NbW5 (C2/m) by HSE06 hybrid DFT => atomic volume 16.1 Å³/atom